DFT results

HSE06 run on an N dangling bond (backed by three Ga) with added F near the interface of SiO2 on the polar faces of GaN, 1.0 Å into the GaN from interface 2, the N face, (000-1), of GaN against SiO2 (remark: one site in one model; the site was built around H, so may be tight; a lower structure may be missing; not checked against measurements) finished: E_b,F (positive if bound) w.r.t. interstitial F 4.9 Å into GaN at E_F = E_V(GaN) = 3.31 eV, F trapping energy relative to the F interstitial 4.9 Å into GaN (positive = bound), E_F at the gap center of GaN = 1.70 eV